{"compound": "antipolar Pbca HfO₂ (001) slab in vacuum (6 cation layers)", "system": "both faces clean, 1 O vacancy and 2 substitutional La (Hf site, mid-film) per 52 Å² cell, (hkl) in the 10.0 × 5.2 × 5.0 Å setting", "method": "r2SCAN+rVV10", "remark": "not checked against measurements; the k-mesh can miss a band edge", "ionization potential (IP) at the face with the higher vacuum level [eV]": 7.08, "ionization energy of the surface with the lower vacuum level [eV]": 6.99, "electron affinity E_ea of the termination with the higher vacuum energy [eV]": 3.47, "χ (surface with lower E_vac) [eV]": 3.38, "computed electronic band gap (counting any surface states) [eV]": 3.61}
{"compound": "(V_N + 2H) defect near the interface of Al₂O₃ with the GaN(0001) substrate", "system": "0.9 Å deep in GaN, interface 2, N-face (000-1) GaN/Al₂O₃", "method": "HISS", "remark": "one site in one model; not checked against measurements", "binding energy of 2 H relative to free atoms (positive = bound), in charge state +2 before and after [eV]": 5.70, "binding energy of 2 H relative to free atoms (positive = bound), in charge state +1 before and after [eV]": 3.84, "binding energy of 2 H relative to free atoms (positive = bound), in charge state 0 before and after [eV]": 4.11, "binding energy of 2 H relative to free atoms (positive = bound), in charge state -1 before and after [eV]": 4.87, "E_b(2 H), free-atom reference, positive if bound, E_F = E_VBM + E_g/2 of GaN [eV]": 5.33, "E_b(2 H), free-atom reference, positive if bound, E_F at E_C(GaN) [eV]": 4.30}
{"compound": "zircon-type hafnium(IV) silicate", "system": "N–P complex (N_O–P_Si), charge +1, spin 1/2, about Cs symmetry, nucleus: Hf with 7 O at 2.11 to 2.42 Å and 1 N at 2.32 Å, 2.32 Å from the atom with the most spin", "method": "r2SCAN on HSE06 geometries", "atomic spin population (Voronoi partitioning) [electrons]": -0.011}
{"compound": "amorphous InGaZnO₄ with a surface OH density of 6.9 nm⁻²", "system": "C atom (in C8H20N2OTa; bonded to 2 H, N and C; one of 2 alike) of the adsorbed product of the step O-Ta(NtBu)(NEt2)2* + H2O → O-Ta(NtBu)(NEt2)(OH)* + HNEt2 (earlier: Ta(NtBu)(NEt2)3 binds at O-H and loses NEt2 as HNEt2), adsorbed at a surface density of 0.86 × 10¹⁴ per cm²", "method": "HSE06 ΔSCF on r2SCAN+rVV10 geometries", "remark": "its lab check passed, but had no case like this; one small patch, and a learned potential made the glass; the surface is metastable, as it has a lower form; the product may have lower forms", "binding energy E_b of the carbon 1s level with respect to the vacuum level of the surface without adsorbates (calibrated to one measured line) [eV]": 289.74}
{"compound": "a shorted capacitor of polar (Pca21) HfO2 (001) between Pt(111) electrodes", "system": "8 cation planes thick, fcc Pt strained to fit the film, abrupt single-domain model, polarization counted from cubic fluorite", "method": "PBEsol with a finer k-mesh on r2SCAN+rVV10 geometries", "remark": "the same calculation in r2SCAN+rVV10 missed its lab check; the electrode is strained by up to 6.2%; an electrode reconstructed; includes any change in the interface's bonding", "Φ_n(P away from electrode) − Φ_n(P toward electrode) [eV]": -0.52}
{"compound": "bare α-Al2O3(1-102)", "system": "etch step *Al + *OH + HF(g) → *Al-F + H2O(g) (HF turning OH into H2O; once the site has reacted with 1 HF), 1.22 nm² cell", "method": "r2SCAN+rVV10", "remark": "not checked against measurements; a lower path may exist", "activation energy from the adsorbed state [eV]": 1.09, "ΔE_TS vs. isolated reactants [eV]": -0.45, "energy barrier for the back reaction from the adsorbed product complex [eV]": 0.23}
{"compound": "OsAl", "space_group": "Pm-3m", "system": "vanadium incorporated on the Os sublattice", "method": "optB86b-vdW on r2SCAN geometries", "remark": "not checked against measurements", "solution energy of V relative to bulk V and bulk Os [eV]": 0.42}
{"compound": "Gd-doped polar orthorhombic Hf₀.₇₅Zr₀.₂₅O₂ (Pca2₁) with Gd on 6.25% of cation sites and charge-compensating vacancies on 1.56% of O sites", "system": "zero stress, single Hf₂₃Zr₇Gd₂O₆₃ SQS, homogeneous polarization switching via the tetragonal phase", "method": "PBEsol", "remark": "not checked against measurements; the tetragonal structure is distorted", "polarisation switching barrier [meV per formula unit]": 55.4, "energy difference between the reversed and initial states at fixed dopant positions [meV per formula unit]": 20.4, "ferroelectric polarization P_s along c, half of the total reversal 2P_s [μC/cm²]": 49.4}
{"compound": "amorphous In-Ga oxide (In:Ga = 2:1)", "system": "O atom (bonded to 3 In at 2.06 to 2.13 Å), defect-free, quenched sample 4", "method": "r2SCAN with semicore states", "remark": "such values missed their lab check; a learned potential made the glass", "nuclear quadrupole coupling constant C_Q of ¹⁷O [MHz]": 5.41}
{"compound": "amorphous Ga-Zn oxide (Ga:Zn = 1:5)", "system": "Zn atom (bonded to 4 O; 2.37 Å from the defect) at interstitial H (charge -1; as H on metal; nearest metals Zn at 1.7 Å, Zn at 2.0 Å, Zn at 2.4 Å, Zn at 2.5 Å and Zn at 2.9 Å)", "method": "r²SCAN", "remark": "such values missed their lab check; a learned potential made the glass; usually not the lowest form at this charge; the sign means little, as η is near 1", "C_Q (e²qQ/h) of ⁶⁷Zn [MHz]": 22.6, "EFG asymmetry parameter η": 0.97}
{"compound": "shorted capacitor of wurtzite Al0.67Sc0.33N (0001) on Ti-ended TiN(111) and under W(110)", "system": "8 cation planes thick, ordered alloy with zigzag chains of the rarer cation, rock-salt TiN and bcc W strained to fit the film, abrupt single-domain model, polarized away from the top interface, at the interface that the polarization points away from", "method": "r2SCAN+rVV10", "remark": "not checked against measurements; the bottom electrode is strained by up to 5.6%", "number of contacts per unit area between film Sc and electrode W atoms [per nm²]": 15.7, "d_min(Sc_film–W_electrode) [Å]": 2.70, "interatomic distance averaged over Sc(film)···W(electrode) contacts [Å]": 3.31}
{"compound": "a-InGaZnO (In:Ga:Zn = 3:2:1)", "system": "O atom (neighbours Ga at 1.81 Å (which has 4 O), Ga at 1.87 Å (4 O), Ga at 1.99 Å (5 O); 3.29 Å from the defect) at an O vacancy holding one H (charge +1; as H on metal; the missing O was bonded to 2 In and 1 Ga; nearest metals In at 1.9 Å, In at 2.1 Å, Ga at 2.7 Å, Ga at 3.1 Å and Ga at 3.4 Å)", "method": "LAK ΔSCF on r2SCAN geometries", "remark": "not checked against measurements; a learned potential made the glass; without the cell's charged background, about 0.2 eV higher per unit of positive charge", "O 1s XPS binding energy shift vs. the mean over O atoms in the defect-free film [eV]": 0.42}
{"compound": "gallium monoarsenide", "space_group": "F-43m", "system": "substitutional B on the Ga site at the As-core undissociated 60° dislocation, Burgers vector 1/2⟨110⟩, line along ⟨110⟩, glide plane (111), core structure: glide set, with a 5/7 ring and a single period, one defect per 16.0 Å of line", "method": "dielectric-dependent r2SCAN hybrid on r2SCAN geometries", "remark": "the same calculation in r2SCAN missed its lab check in Si", "binding energy to the dislocation in charge state 0 (positive = attractive) [eV]": 0.65}
{"compound": "magnesium aluminium oxide spinel", "space_group": "Fd-3m", "system": "K incorporated on the Mg sublattice (K_Mg), atoms exchanged with reservoirs of the pure elements", "method": "r2SCAN with HSE06 band edges", "remark": "not converged with the cell's size; not checked against measurements", "energy of defect formation with the Fermi level at the gap centre [eV]": 5.88, "thermodynamically stable charge state at E_F = E_VBM + E_g/2 [e]": -1}
{"compound": "gaseous AuMe(PF3)", "system": "name: methyl(trifluorophosphine)gold", "method": "G0W0@ωB97X-D3(BJ)//ωB97X-D3(BJ)", "remark": "not checked against measurements", "binding energy of occupied level 13, counted from the highest, with levels of like energy grouped [eV]": 39.2, "binding energy of occupied level 14, counted from the highest, with levels of like energy grouped [eV]": 40.6}
{"compound": "NF3 adsorbed on Si0.5Ge0.5(100), with OH on each dimer's Si and H on its Ge, on alternate sides of the row", "system": "coverage 0.82 per nm², reacted: split into NF2 (on Ge) and F (on Si), 1 F-N bond opened", "method": "ωB97M-V//r2SCAN+rVV10", "remark": "not checked against measurements; one random arrangement of the alloy; other products may be lower", "reactive adsorption energy E_ads vs. gas-phase adsorbate (more negative = stronger binding) [eV]": -3.64}
{"compound": "SiO2 on Si(110)", "system": "added P atom (bonded to 2 O at 1.61 to 1.62 Å and 1 Si at 2.34 Å; 1.5 Å into the amorphous SiO2 from the interface) at a Si dangling bond (backed by two O and one Si) with P in place of the Si (charge 0; 1.5 Å into the amorphous SiO2 from the interface) in a stack", "method": "HSE06 ΔSCF", "remark": "atoms' shifts narrowly missed their lab check; one small model of the interface", "P 2p3/2 BE (vs. Si VBM, calibrated to one measured peak) [eV]": 130.93}
{"compound": "a-InGaZnO (In:Ga:Zn = 2:1:1)", "system": "O atom (bonded to 4 In; 3.50 Å from the defect) at an O vacancy (charge 0; the missing O was bonded to 1 In and 2 Ga; nearest metals Ga at 1.1 Å, Ga at 1.7 Å, In at 2.6 Å, In at 3.0 Å and Zn at 3.3 Å)", "method": "r²SCAN", "remark": "not checked against measurements; a learned potential made the glass; with the core hole its sign may differ", "O 1s binding energy shift in the initial-state approximation, relative to the O mean in the pristine film [eV]": 0.23, "O 1s binding energy shift in the initial-state approximation, relative to the same atom without the defect [eV]": -0.03}
{"compound": "Si-O bond breaking by HF₂⁻ in the water-solvated Si(CH₃)(OH)₂-OSiH₃ cluster model of a low-permittivity organosilicate", "system": "with 4 extra explicit water molecules and 1 M etchant, via an associative route", "method": "LC-ωPBE-D3(BJ)/SMD//B3LYP-D4", "remark": "this method missed its lab check; the change with temperature is unreliable", "log10 of the pseudo-first-order Eyring rate constant per bond in s⁻¹ at 80 °C and 1 mol/L etchant": 2.3}
{"compound": "α-cristobalite SiO₂(101) slab with single (Q3) silanols at a coverage of 4.9 nm⁻²", "system": "N atom (in C7H14HfN3; bonded to 2 H, N and Hf) of the adsorbed product of the step O-Hf(C5H5)(NMe2)2* + N2H4 → O-Hf(C5H5)(NMe2)(NHNH2)* + HNMe2 (earlier: HfCp(NMe2)3 binds at O-H and loses NMe2 as HNMe2), adsorbed at a surface density of 0.61 × 10¹⁴ per cm²", "method": "HSE06 ΔSCF on r2SCAN+rVV10 geometries", "remark": "not checked against measurements; the product may have lower forms", "N 1s core-level shift with respect to N bound to 2 H and another N in gaseous N₂H₄ [eV]": 0.80}
{"compound": "hexagonal gallium mononitride", "system": "P–vacancy complex (P_N–V_N), M_tot = 1 μ_B at q = 0, M_tot = 0 μ_B at q = -1", "method": "HISS", "mass-weighted displacement ΔQ between charge states 0 and -1 [amu^½ Å]": 2.73, "peak atomic displacement for the 0/-1 charge-state pair [Å]": 0.18}
{"compound": "monoclinic zirconium(IV) oxide", "space_group": "P2₁/c", "system": "Ge–Mg complex (Ge_Zr–Mg_Zr), charge -1, spin 1/2, about C1 symmetry, nucleus: Mg with 6 O at 2.07 to 2.32 Å, part of the defect, 2.91 Å from the atom with the most spin", "method": "DD-PBE0 on HSE06 geometries", "remark": "this charge is never the stable one; the isotropic part lacks core polarization", "²⁵Mg Fermi contact term a_iso [MHz]": 0.21, "axial component b of the ²⁵Mg hyperfine tensor (A_∥ = A_iso + 2b) [MHz]": -0.17}
{"compound": "a-InGaZnO (In:Ga:Zn = 1:4:1)", "system": "O atom (bonded to 3 Ga at 1.84 to 1.89 Å), pristine, quenched model 6", "method": "r2SCAN with semicore states", "remark": "such values missed their lab check; a learned potential made the glass", "nuclear quadrupole coupling constant C_Q of ¹⁷O [MHz]": 5.85}
{"compound": "slab of Pca2_1 ZrO₂(111) in contact on both sides with the (111) surface of short-circuited palladium electrodes", "system": "6 cation layers thick, fcc Pd strained to match the film, abrupt interfaces, single domain, polarization referenced to cubic fluorite", "method": "PBEsol on r2SCAN+rVV10 geometries", "remark": "the same calculation in r2SCAN+rVV10 missed its lab check; includes any change in the interface's bonding", "Φ_n(P away from electrode) − Φ_n(P toward electrode) [eV]": 0.15}
{"compound": "HfO2", "space_group": "Pca21", "system": "C on O's site, on the O site with 4 Hf neighbours at a mean 2.18 Å, net spin 1 μB at charge +5 and 0 μB at charge +4", "method": "r²SCAN", "remark": "it has rearranged away from the named sites; one charge is never the lowest (negative U); an unsure charge correction; a lower structure may be missing", "mass-weighted displacement ΔQ between charge states +5 and +4 [amu^½ Å]": 2.55, "peak atomic displacement for the +5/+4 charge-state pair [Å]": 0.22}
{"compound": "the reaction (CH3)3CNH2* → CH3C(CH2)(CH3)NH2* + H* on Ir(111) precovered with 2.9 CH2CHCH2 per nm²", "system": "1.03 nm² cell", "method": "harmonic transition-state theory on rev-vdW-DF2", "remark": "this method missed its lab check on clean surfaces' barriers; may be too fast, as any rise to the separated fragments isn't counted", "log₁₀ of the forward rate constant k_f (s⁻¹) at 200 °C": 5.9, "log₁₀ of the forward rate constant k_f (s⁻¹) at 300 °C": 7.0, "log₁₀ of the forward rate constant k_f (s⁻¹) at 400 °C": 7.8}
{"compound": "amorphous In-Ga-Zn oxide (In:Ga:Zn = 3:1:1)", "system": "O atom (bonded to 3 In and 1 Zn at 2.06 to 2.37 Å), defect-free, quenched sample 6", "method": "r2SCAN with semicore states", "remark": "such values missed their lab check; a learned potential made the glass", "nuclear quadrupole coupling constant C_Q of ¹⁷O [MHz]": 2.66}
{"compound": "free-standing (001) slab of polar orthorhombic (Pca21) Hf₀.₅Zr₀.₅O₂ with 6 cation layers", "system": "1 × (F⁻ adsorbate on the positive side, substitutional F at an O site on the negative side) per 26 Å² cell, Hf and Zr occupying alternate planes, polar along c", "method": "PBEsol on r2SCAN+rVV10 geometries", "remark": "not checked against measurements; rough, as the bare film leaves this phase", "energy change relative to the clean slab per surface charge pair added, with HF uptake and H₂O release (negative if favourable) [eV]": -1.275}
{"compound": "amorphous GeSe", "system": "reaction Ge-Ge + HF → Ge-F + H-Ge of one molecule with one Ge-Ge bond, at one 2.62 Å bond picked for a low transition state, with the attacked Ge bonded to 2 Se and 2 Ge, and the leaving Ge to 1 Se and 2 Ge at angles of 81° and 101° to the bond", "method": "rev-vdW-DF2 on r2SCAN+rVV10 geometries", "remark": "barely checked against measurements; a learned potential made the glass; other bonds change too; probably about 0.2 eV too low, to judge by coupled cluster on molecules", "relative TS energy ΔE_TS (w.r.t. the gas-phase reactant and guest-free glass) [eV]": 0.95, "activation energy relative to the molecule's lowest-energy state next to the bond [eV]": 0.66}
{"compound": "barium metatitanate", "space_group": "P4mm", "system": "(100) slab, tetragonal perovskite structure, 15.9 Å slab, relaxed in the 1×1 cell, cut between atomic planes 1.99 Å apart, with Ti and O outermost on one side and Ba and O on the other, on the side cut with Ti and O outermost, for the Ti atom 0.14 Å below the outermost atom", "method": "r²SCAN", "remark": "in r2SCAN the structure is unstable, or nearly so, even before it's strained; may depend on the slab's thickness", "out-of-plane displacement Δz from the bulk site (positive outward) [Å]": -0.12, "lateral displacement relative to the bulk-terminated position [Å]": 0.07, "net Bader charge [e]": 2.23, "d_min(Ti-O) [Å]": 1.773}
{"compound": "germanium vacancy near the interface of SiO₂ with the (001) surface of relaxed Si₀.₂₅Ge₀.₇₅", "system": "depth in Si₀.₂₅Ge₀.₇₅ = 2.1 Å relative to interface 2, first-shell neighbours 2×Ge, 2×Si", "method": "HSE06", "remark": "one site in one model; the carrier is trapped on other atoms nearby; this method missed its lab check", "Fermi contact coupling of 73Ge at the atom carrying the most spin, charge state -1 [MHz]": -127.8}
{"compound": "a Si dangling bond (backed by two Si and one O) with added F near the interface of SiO2 on Si0.75Ge0.25(001) strained to Si", "system": "0.8 Å into the Si0.75Ge0.25 from interface 2", "method": "HSE06", "remark": "one site in one model; the site was built around H, so may be tight; a lower structure may be missing; not checked against measurements", "binding energy of F relative to a free F atom (positive if bound), charge state 0 before and after binding [eV]": 5.63, "F binding energy E_b (free-atom reference, E_F at the Si₀.₇₅Ge₀.₂₅ VBM, positive = bound) [eV]": 5.31, "E_b vs. free F atom (E_F = E_v + E_g/2 in Si₀.₇₅Ge₀.₂₅, > 0 if bound) [eV]": 5.63, "energy released on binding a free F atom with the Fermi level at the bottom of the Si₀.₇₅Ge₀.₂₅ conduction band [eV]": 5.63}